Calculated properties

We ran PBEsol on HSE06 geometries on Ru in an interstitial position in gallium(III) nitride (GaN) (charge +1, spin 1/2, about Cs symmetry, nucleus: Ga with 4 N at 1.84 to 2.14 Å and 1 Ru at 2.28 Å, 2.28 Å from the atom with the most spin, mean of 2 alike) (remark: this charge is never the stable one; the isotropic part lacks core polarization) and found that its isotropic ⁶⁹Ga hyperfine coupling a is 25.6 MHz and its axial ⁶⁹Ga hyperfine coupling b (A∥ = a + 2b) is 2.57 MHz. When a shorted capacitor of polar (Pca21) Hf0.5Zr0.5O2 (001) between Ti-ended TiN(111) electrodes (8 cation planes thick, ordered alloy, rock-salt TiN strained to fit the film, abrupt single-domain model, polarization counted from cubic fluorite, with Ta in place of all the outermost cations and 1/2 O added for each outermost cation at its top interface, polarized toward the top interface) is calculated with r²SCAN+rVV10 (remark: the same calculation in HSE06 missed its lab check), the electron barrier (interface that the polarization points away from) is 0.93 eV, the electron barrier (interface that the polarization points toward) is 1.17 eV, the hole barrier (interface that the polarization points away from) is 3.68 eV and the hole barrier (interface that the polarization points toward) is 3.44 eV. We ran r2SCAN meta-GGA on ZnTe (F-43m) with Li on 6.25% of the Zn sites (1.1×10²¹ cm⁻³) (periodic array of neutral dopants, at the undoped r2SCAN+rVV10 lattice, no spin-orbit coupling) (remark: the same calculation in HSE06 missed its lab check) and found that its calculated change in the band gap (undoped host with as many holes in jellium) is 0.020 eV, its rise of the absorption edge (undoped host with as many holes in jellium) is 0.472 eV, its optical effective mass (undoped host with as many holes in jellium) is 0.547 m_e and its unscreened plasma energy (undoped host with as many holes in jellium) is 1.67 eV. When an unsupported (101) nanosheet comprising 6 cationic layers of t-ZrO₂ (P42/nmc) (Miller indices on a 3.6 × 3.6 × 5.2 Å lattice, 2 H₂O on both surfaces, 2 Al dopant(s) on Zr sites + 1 O vacancy per 45 Å², dopants in the central layers of the film) is calculated with r²SCAN+rVV10 (remark: not checked against measurements; the doped film is only metastable), the mean change on doping in the bond vectors of cation layer 1 (counted from the surface, mean of both faces) is 0.17 Å, the mean change on doping in the bond vectors of cation layer 2 (counted from the surface, mean of both faces) is 0.21 Å and the mean change on doping in the bond vectors of cation layer 3 (counted from the surface, mean of both faces) is 0.42 Å. When the transition state of the gas-phase silylation Mo(CH2CHCH2)4 + SiH4 → Mo(CH2CHCH2)3(SiH3) + CH3CHCH2 (singlet path) is calculated with ωB97X-D3(BJ), the Mo-C distance (breaking bond) is 2.41 Å, the Mo-C Mayer bond order (breaking bond) is 0.78, the H-Si distance (breaking bond) is 1.79 Å, the H-Si Mayer bond order (breaking bond) is 0.29, the Mo-Si distance (forming bond) is 2.59 Å and the Mo-Si Mayer bond order (forming bond) is 0.66. When interstitial Rh in amorphous TeO₂ (in charge state +2, EF = (E_VBM + E_CBM)/2, averaged over the most favourable site per cell) is calculated with r2SCAN meta-GGA (remark: not checked against measurements; a learned potential made the glass), the solution energy (against bulk Rh) is 1.50 eV and the solution energy (against a free Rh atom) is -3.91 eV. We ran r2SCAN meta-GGA on an O atom (bonded to 3 Ga; 3.15 Å from the defect) at an O vacancy holding one H (charge +1; as H on metal; the missing O was bonded to 3 Ga; nearest metals Ga at 1.9 Å, Ga at 2.2 Å, Ga at 2.2 Å, Ga at 3.2 Å and Ga at 3.4 Å) in amorphous Ga₂O₃ (a-Ga₂O₃) (remark: such values missed their lab check; a learned potential made the glass) and found that its quadrupole coupling C_Q of ¹⁷O is 5.95 MHz and its field-gradient asymmetry η is 0.51. We ran r²SCAN + one-dimensional multiphonon theory with HSE06 coupling on a complex of Fe in an interstitial position and a B substitutional in silicon (Si) (μ_tot(q = +1) = 4 μB, μ_tot(q = 0) = 3 μB) (remark: one charge would lose its carrier to a band; from an extrapolated curve; such values missed their lab check badly, and real capture can be far faster) and found that its direct multiphonon capture cross-section at 300 K (hole capture at charge 0) is 3.2e-18 cm². When the reaction As-As + HCl → As-Cl + H-As of one molecule with one As-As bond in amorphous As2Se3 (at one 2.55 Å bond picked for a low transition state, with the attacked As bonded to 2 Se and 1 As, and the leaving As to 1 Se and 2 As at angles of 85° and 101° to the bond) is calculated with PBE0-D3(BJ) on r²SCAN+rVV10 geometries (remark: barely checked against measurements; a learned potential made the glass; probably about 0.2 eV too low, to judge by coupled cluster on molecules; the highest of 2 saddles; a higher saddle may lie on the way), the transition-state energy (relative to the free gas and the empty glass) is 0.56 eV and the activation barrier (from the molecule's lowest state beside the bond) is 1.11 eV. When NH₃-assisted hydrolysis of the Si–O bond at Si(OH)₂-O in ring Si(OH)₂O(SiH₂O), a cluster model of strained SiO₂, in aqueous solution (with 3 extra explicit water molecules and 1 M etchant, via an associative route) is calculated with ωB97M-V/C-PCM//B3LYP-D4 (remark: this method missed its lab check), the Gibbs energy of the reactant complex relative to the separated reactants (25 °C) is 9.9 kJ/mol, the Gibbs energy of the first transition state relative to the separated reactants (Si-O forms and H transfer, 25 °C) is 23.5 kJ/mol, the Gibbs energy of the intermediate relative to the separated reactants (adduct, 25 °C) is -23.7 kJ/mol, the Gibbs energy of the second transition state relative to the separated reactants (Si-O breaks, 25 °C) is -17.8 kJ/mol and the Gibbs energy of the product complex relative to the separated reactants (25 °C) is -79.1 kJ/mol. When the reaction O-H* + MoO2Cl2 → O-MoO2Cl* + HCl (first ligand exchange) on hydroxylated wurtzite ZnO(10-10), with 3.0 terminal OH, 3.0 bridging OH and 3.0 H2O per nm² (simulation box cross-sectional area: 1.34 nm2) is calculated with transition-state theory on r²SCAN+rVV10 (remark: this method missed its lab check on barriers; other bonds change too; the products lie above the transition state), the log10 of the rate constant of crossing the barrier in s⁻¹ (from the adsorbed state, 100 °C) is 7.1, the log10 of the rate constant of crossing the barrier in s⁻¹ (from the adsorbed state, 200 °C) is 8.4, the log10 of the rate constant of crossing the barrier in s⁻¹ (from the adsorbed state, 300 °C) is 9.3 and the log10 of the rate constant of crossing the barrier in s⁻¹ (from the adsorbed state, 400 °C) is 9.9. When the band of the antisymmetric C-H stretch of CH3 bonded to C (4 modes per cell) at the reacting site after the step Ru(dmbd)(CO)3 → Ru(dmbd)(CO)2* + CO* (dmbd = 2,3-dimethylbutadiene) on pristine Al(111) slab (computational cell 1.1 nm² in area) is calculated with rev-vdW-DF2 (remark: such values missed their lab check in r2SCAN+rVV10; the product may have lower forms), the harmonic wavenumber (intensity-weighted mean) is 2992 cm-1. When the second transition state in the aqueous cleavage of the Si-O bond of Si(OSiH3)2(OH)-OH (a cluster model of SiO2) by two HF (3 further explicit waters, etchant at 1 mol/L, its parts already together, associative path; at this point: H transfer) is calculated with ωB97M-V/SMD//B3LYP-D4, the Si-O Wiberg bond order (bond to the leaving group) is 0.49, the intrinsic atomic orbital charge on the central Si is 1.92 e and the intrinsic atomic orbital charge on the leaving O is -0.79 e. We ran r²SCAN+rVV10 on a neutral In atom on Ga's site in clean GaSb(110) (1.58 nm² cell) (remark: this method missed its lab check) and found that its segregation energy from the sixth atomic layer to the top atomic layer (negative if favourable) is -0.19 eV, its segregation energy from the sixth atomic layer to the second atomic layer (negative if favourable) is -0.11 eV, its segregation energy from the sixth atomic layer to the third atomic layer (negative if favourable) is -0.01 eV and its segregation energy from the sixth atomic layer to the fourth atomic layer (negative if favourable) is 0.00 eV. We ran rev-vdW-DF2 on the surface reaction cyclo[CH(SiCl₂)CHCHCHCH]* → cyclo[CH(SiCl)CHCHCHCH]* + Cl* over the Si-terminated (210) facet of HfSi (axes b < c < a) and found that its Cl-Si distance in the transition state (breaking bond) is 2.70 Å, its magnitude of the transition state's imaginary frequency (rigid slab) is 106 cm-1, its net Bader charge on the adsorbate in the transition state is -0.96 e and its zero-point correction to the forward barrier is -0.01 eV. When an O atom (of a hydroxyl; neighbours Zn at 2.06 Å (which has 4 O), Zn at 2.09 Å (4 O), In at 2.27 Å (4 O); H at 0.987 Å; 0.99 Å from the defect) at an O vacancy holding two H (charge +2; as one H on metal and a hydroxyl; the missing O was bonded to 2 In, 1 Ga and 1 Zn; nearest metals In at 2.2 Å, Zn at 2.2 Å, In at 2.3 Å, Ga at 2.3 Å and In at 3.4 Å) in non-crystalline In–Ga–Zn oxide with [In]:[Ga]:[Zn] = 5:1:3 is calculated with HSE06 ΔSCF on r²SCAN geometries (remark: a learned potential made the glass; without the cell's charged background, about 0.2 eV higher per unit of positive charge), the core-level O 1s binding-energy shift (relative to its element's mean in the defect-free film) is 1.62 eV. When a Ga atom (bonded to 4 O; 2.55 Å from the defect) at an O vacancy (charge +2; the missing O was bonded to 2 Ga and 1 Zn; nearest metals Ga at 1.8 Å, Zn at 2.5 Å, Ga at 2.6 Å, Ga at 2.7 Å and Ga at 3.4 Å) in gallium zinc oxide (amorphous, 1 Ga per 1 Zn) is calculated with r2SCAN meta-GGA (remark: not checked against measurements; a learned potential made the glass; includes a lasting rearrangement of the glass; without the cell's charged background, about 0.2 eV higher per unit of positive charge; with the core hole its sign may differ), the initial-state Ga 1s binding-energy shift (relative to its element's mean in the defect-free film) is 0.22 eV and the initial-state Ga 1s binding-energy shift (relative to the same atom without the defect) is 0.13 eV. When an O atom (bonded to 3 Ga and 1 Zn; 3.45 Å from the defect) at an O vacancy with one H 2.4 Å away (charge -1; as H on metal; the missing O was bonded to 3 Ga; the metals nearest to the vacant site are Ga at 1.4 Å, Zn at 2.0 Å, Ga at 2.3 Å, Zn at 3.0 Å and Ga at 3.2 Å) in non-crystalline In–Ga–Zn oxide with [In]:[Ga]:[Zn] = 1:2:1 is calculated with HSE06 on r²SCAN geometries (remark: such values missed their lab check; a learned potential made the glass; metals trap two of the electrons, and in HSE06 such forms are almost never as stable as charge +1; the sign means little, as η is near 1), the quadrupole coupling C_Q of ¹⁷O is -2.28 MHz. When the gas-phase dissociative electron attachment e⁻ + WCp(NO) → W(NO) + Cp⁻ is calculated with CCSD(T)//ωB97X-D3(BJ) (remark: not checked against measurements; some of this molecule's thresholds have a large triples correction; a ground state's spin is unsure), the thermochemical threshold energy at 0 K is 2.52 eV. When the interfacial carbon interstitial in coincidence-matched C54-TiSi₂(001)/TiN(111) with the TiN slab terminated by N (1.38 nm² per solute atom, 7:19 coincidence of surface unit cells, 4.2° in-plane rotation, strain in TiN of -3.1% and -3.6%, a-axis shortest and c-axis longest) is calculated with r2SCAN meta-GGA (remark: not checked against measurements; an idealized interface, with no sites tried inside the TiN; may depend strongly on the coverage; the host has moments that may be an artifact; the conductor would break within itself first; the fracture surfaces are metastable), the free-surface segregation energy from an interstitial site in bulk TiSi2 (negative if bound) (solute on the TiN fracture surface) is -2.18 eV. When the reaction La* + SMe2(g) → La(SMe2)* at a top La atom (originally bonded to 8 Cl) on LaCl₃(101̄0) (periodic surface cell, 1.96 nm² in area) is calculated with r²SCAN+rVV10 (remark: not checked against measurements), the reaction energy of the ligand's uptake is -1.02 eV. When a free-standing 0.36 nm thick (110) film of Al2Sc in Fd-3m (3 atomic layers, both faces Al-terminated) is calculated with RPBE on rescaled r²SCAN geometries, the density of states at the Fermi level is 0.870 states/(eV atom). We ran rev-vdW-DF2 on solid Pb(C13H22NS2)2 (C13H22NS2 has SMILES S=C([S-])N(C1CCCCC1)C1CCCCC1) (crystalline molecular solid, P21/c symmetry, primitive-cell Z = 4) (remark: this method missed its lab check on differences between like compounds; this functional's sublimation energies depend on the pseudopotentials) and found that its static sublimation energy (no vibrations) is 219.0 kJ/mol, its sublimation enthalpy at 298 K (estimated as the static energy minus 2RT) is 214.1 kJ/mol, its energy to separate the crystal into unrelaxed molecules is 231.1 kJ/mol and its energy change of a free molecule on relaxing from its shape in the crystal is -12.1 kJ/mol. We ran r²SCAN+rVV10 on one N atom on free-standing graphene with a six-atom hole (one ring) whose 6 rim atoms are replaced by O (remark: barely checked against measurements; bonds of the sheet break open; new bonds form within the sheet) and found that its energy relative to ½ N2 (at its deepest site) is 1.78 eV and its energy relative to an adatom on the pristine sheet (at its deepest site) is -2.54 eV.